β-Ga₂O₃, Fe on the Ga site, charge +1, spin 2, on the Ga site with 6 O at a mean 2.00 Å, about C1 symmetry, nucleus: Ga with 4 O at 1.82 to 1.90 Å, 3.32 Å from the atom with the most spin by HSE06 (remark: the ground state is unsure) -> e²qQ/h for ⁶⁹Ga 22.0 MHz, η 0.31, integrated spin magnetization in the atom's Voronoi volume 0.005 electrons, s-projected spin magnetization within the atom's PAW sphere 0.002 electrons, l = 1 component of the spin population in the atom's PAW sphere 0.003 electrons, d-orbital spin population in the atom's PAW sphere 0.001 electrons
wurtzite GaN, Mg on the Ga site, charge 0, spin 1/2, about C1 symmetry, nucleus: Ga with 4 N at 1.91 to 1.96 Å, 3.8 Å from the atom with the most spin, mean of 2 alike by DD-PBE0 on HSE06 geometries (remark: may not be the lowest state of this charge; the cell is far too small for this state) -> e²qQ/h for ⁶⁹Ga -11.3 MHz, integrated spin magnetization in the atom's Voronoi volume -0.001 electrons